First-principles data

We ran r²SCAN on CuMg3Ca4 (P4/mmm) and found that its ε_2^inter(3 eV) is 5.2 and its ε_2^inter(5 eV) is 2.7. When MnY6Sb2 (P-62m) is calculated with r2SCAN+rVV10, the electronic density of states N(E_F) with SO coupling is 0.31 per eV per atom. When Mn3P4O14 (P-1) is calculated with r2SCAN+U, the calculated VBM–CBM gap is 1.0 eV. When Nb6Mo5Al (Immm) is calculated with r²SCAN, the calculated VBM–CBM gap is 0.0 eV. We ran r²SCAN on Ga2Rh3Mo (P4/mmm) and found that its ρλ figure of merit along the worst transport axis is 15.3 ×10⁻¹⁶ Ω m². When BiBa2CsO5 (Immm) is calculated with r2SCAN+SOC, the valence-band spin-splitting energy is 0.00 meV, the valence-band spin-splitting strength α_v is 0.00 eV Å, the energy separation of the spin-split conduction bands is 0.00 meV and the SOC-induced spin-splitting parameter α (conduction band) is 0.00 eV Å. We ran r2SCAN+U on MnGe2F6 (P21/c) and found that its 2p orbital population per F atom (occupied states) is 5.6 and its fluorine 2p band centre (filled states only, valence band top at zero) is -4.48 eV. When BiCa2SbO6 (R-3) is calculated with HSE06, the calculated VBM–CBM gap is 3.8 eV. When CdK6Te4 (P6_3mc) is calculated with r2SCAN+rVV10, the 5p orbital population per Te atom (occupied states) is 5.3 and the tellurium 5p band centre (filled states only, valence band top at zero) is -0.89 eV. We ran r²SCAN on Lu5Ge3C (P6_3/mcm) and found that its absorptive part ε_2 of the interband dielectric function averaged from 800 to 2500 nm is 22. When C11H9Br3Cu2N2O2 (P-1) is calculated with r2SCAN+rVV10, the spontaneous magnetization is 0.066 T. When In2Li3 (R-3m) is calculated with r²SCAN, the N_5s(E_F) of In in states/(eV·In atom) is 0.043 and the N_5p(E_F) of In in states/(eV·In atom) is 0.40.